Al2O3 (amorphous, bare surface), surface Al atom (bonded to 4 O; 2.4 Å below the adsorbate-free surface's top heavy atom) beside reacted HfCl4 (split into Cl3Hf (on Al and O) and Cl (on Al)), surface coverage 0.90 nm⁻² | r2SCAN+rVV10 (remark: one small patch, and a learned potential made the glass; other products may be lower) | shortest bond length Al-O: 1.73 Å | longest bond length Al-O: 1.80 Å